Calculated properties

| crystal | symmetry | case | theory | remark | result |
|---|---|---|---|---|---|
| PdTa2S4Se2 | C2/m | atomically thin sheet, 2 layers | LDA | - | density of states within about 0.2 eV of the Fermi level 0.161 states/eV per atom |
| Pt2Mo-type VNi2 | Immm | (001) surface, 11.3 Å film | revPBE | - | density of states within about 0.2 eV of the Fermi level 1.215 states/eV per atom |
| PbSi2Ge3 | Imm2 | (010) face, 12.2 Å film | PBEsol | - | density of states within about 0.2 eV of the Fermi level 0.204 states/eV per atom |
| Fe2PtCo | Pmmm | - | PBE | - | density of states within about 0.2 eV of the Fermi level 0.994 states/eV per atom; mean Fermi velocity 3.054 10⁵ m/s; spin polarisation near the Fermi level -64.22 %; largest spin moment on one atom 2.751 μB |
| ordered FeS0.5Se0.5 | P4mm | atomically thin sheet, 1 layer | rev-vdW-DF2 | - | density of states within about 0.2 eV of the Fermi level 0.603 states/eV per atom |
| TiCrC2 | R-3m | (11-20) face, 4.4 Å film | optB86b-vdW | doubtful | density of states within about 0.2 eV of the Fermi level 0.599 states/eV per atom |
| TaVC2 | P4/mmm | (110) face, 6.5 Å film | WC | - | density of states within about 0.2 eV of the Fermi level 0.635 states/eV per atom |
| W2Mo5 | R-3m | (0001) face, 6.3 Å film | PBE | - | density of states within about 0.2 eV of the Fermi level 0.996 states/eV per atom |